DFT results

r2SCAN gives tetragonal InAu₂Ti₃ [P4/mmm, tetragonal] a magnetic moment of 0.47 μB/atom. LDA gives monoclinic CaGeBr₄ [C2/m, monoclinic] (remark: without LO-TO splitting) a highest zone-center phonon of 239 cm-1.